Computed values

Th2Tl (I4/mcm), (211) surface / r2SCAN / E_vac − EF: 3.5 eV
DyHfB4 (P6/mmm), (11-24) surface / r2SCAN / E_vac − EF: 3.4 eV
AlInCu2Se2S2 (P1, triclinic) / r²SCAN+rVV10 / mass per unit volume: 4.84 g/cm^3 / energy above the convex hull of competing phases: 41 meV/atom / cohesive energy of the solid: 3.98 eV atom⁻¹
Sc2C3N6 (R-3c, rhombohedral) / r2SCAN / mass per unit volume: 2.35 g/cm^3 / energy above the convex hull of competing phases: -67 meV/atom / cohesive energy of the solid: 6.28 eV atom⁻¹
TbLa3O6 (R-3, rhombohedral), (11-23) facet / r2SCAN / surface energy σ: 1.0 J/m2
ordered In0.4Ga0.6 (R-3m, rhombohedral) / r2SCAN / root-mean-square band velocity at EF: 11.99 10⁵ m/s / Drude plasma frequency for E ∥ a: 8.63 eV / b-axis plasma frequency: 8.63 eV / plasma frequency along the c axis: 7.53 eV
Ca2HgZnS4 (I-42m) / r2SCAN / mass per unit volume: 3.72 g/cm^3 / energy above the convex hull of competing phases: 216 meV/atom / cohesive energy of the solid: 3.55 eV atom⁻¹
Bi10Te3 (R-3m, rhombohedral), (10-14) facet / r2SCAN / surface energy σ: 0.3 J/m2
Cu2Sr3O5 (Immm, orthorhombic) / r²SCAN+U / mass per unit volume: 5.58 g/cm^3 / energy above the convex hull of competing phases: 4 meV/atom
CoSbS (P213) / HSE06 / Nv*K* for holes (HSE06): 6.1 / HSE06 hole effective mass along the lightest direction: 0.41 m₀ / largest principal hole effective mass (HSE06): 0.41 m₀ / minimum same-k energy spacing between the topmost valence band and the next near the valence band maximum in HSE06: 0.50 eV / assured Nv*K* for holes (HSE06): 6.1 / assured m*_DOS,h (HSE06): 1.38 m₀
TiTa5C4 (C2/m) / r2SCAN / V/N: 13 Å³ per atom
BaCa2O3 (P-3m1), temperature: 300, grain: 1 / r2SCAN / κph ∥ c (300 K, BTE, r2SCAN): 3.24 W/(m·K)
Be3Mn (P4/mmm, tetragonal), (001) facet / r2SCAN / surface energy σ: 2.4 J/m2
Si2BAs (I-42d, tetragonal), (111) facet / r²SCAN+rVV10 (remark: may be polar) / surface energy σ: 1.8 J/m2
Ta3Si2 (P4/mbm, tetragonal) / r2SCAN / bulk modulus K: 225 GPa
AuSmGe (P6_3mc, hexagonal) / r2SCAN / V/N: 22 Å³ per atom